Computed values

MgNiF5 [C2/c, #15], neutral Mg_Ni, 28-atom supercell, referenced to the pure elements
functional: DFT (PBEsol)
remark: not the ground state
formation energy: -4.97 eV

CaMg8Y3 [P3m1], neutral C interstitial, 36-atom cell, from the pure elements
functional: DFT-LDA
remark: doubtful: it includes the strain energy of another functional's geometry
formation energy: 0.55 eV

RbCu2Br3 [Cmcm, #63], neutral V_Cu, 24-atom supercell, referenced to the pure elements
functional: r2SCAN meta-GGA
formation energy: -0.03 eV

Sr2TiTaO6 [Fm-3m, #225], neutral V_O, 30-atom supercell, referenced to the pure elements
functional: SevenNet-0 (machine-learned potential)
formation energy: 6.24 eV

Pd3AuP8 [R-3, #148], neutral V_P (next to 1 Au, 1 P and 2 Pd), 24-atom supercell, referenced to the pure elements
functional: HSE06 hybrid DFT
remark: doubtful: it includes the strain energy of another functional's geometry
formation energy: 1.54 eV

SrNiSi [P4/nmm, #129], neutral V_Sr, 24-atom supercell, referenced to the pure elements
functional: PET-OMat-S (machine-learned potential)
formation energy: 1.75 eV

LaNi3GaB [P-31m, #162], neutral B_Ni, 36-atom supercell, referenced to the pure elements
functional: PET-OMat-S (machine-learned potential)
formation energy: 2.09 eV

ordered Cd0.75Zn0.25S [Amm2, #38], neutral O_i, 32-atom supercell, referenced to the pure elements
functional: DFT-LDA
remark: doubtful: it includes the strain energy of another functional's geometry
formation energy: -0.68 eV